First-principles data

With r²SCAN, we obtain for ZrO2:Ce (Pca2₁, Ce on 6.25% of cation sites) ((001) film at -1% biaxial strain, one quasi-random Zr30Ce2O64 cell, uniform polarization reversal with oxygen crossing the cation planes, through Pbcm) (remark: the same calculation in r2SCAN+rVV10 missed its lab check; real films switch at far lower fields) an intrinsic coercive field from the path's steepest slope (forward) of 14.8 MV/cm and an intrinsic coercive field from the path's steepest slope (backward) of 14.8 MV/cm.